When the (100) surface of Hg2ZnSTe2 [I-4m2] (4.3 Å film) is calculated with mBEEF, the ionization potential (IP) is 5.41 eV. We ran PET-MAD-S 1.6 (machine-learned potential) on W7Ag [Cmmm, No. 65] and found that its minimum optical phonon frequency ω_min at the Γ point (imaginary modes negative) is 20.90 cm-1. When a neutral Fe-on-Mn antisite defect (Fe_Mn) in Ti2MnFe [Fm-3m, No. 225] (32-atom cell, chemical potentials of the pure elements) is calculated with PBEsol, the energy of formation is -0.41 eV. We ran r2SCAN on a neutral Ga vacancy defect (Vac_Ga) (site 6 of 6) in Ga6Al2NP7 [Pm, No. 6] (32-atom supercell) and found that its displacement d_max of the most displaced host atom is 0.333 Å. We ran HSE06 on an IrNi5(10-10) slab [P-62m, No. 189] (7.5 Å thick film) and found that its DOS near EF (about ±0.2 eV) is 0.216 states/eV per atom, its degree of spin polarisation around EF is -12.83 % and its maximum atom-resolved spin moment is 1.265 μB. When a sheet of TaMo3S4Se4 [Pm] (1 layer) is calculated with rVV10, the calculated energy gap is 0.00 eV. When Cd substituting for Zn in Sc4RhNi2Zn [R-3m] (1 in 4) is calculated with HSE06, the DOS near EF (about ±0.4 eV) is 0.475 states/eV per atom. We ran BEEF-vdW on ScFeIrRh [F-43m] and found that its magnetic moment per atom is 1.10 μB/atom.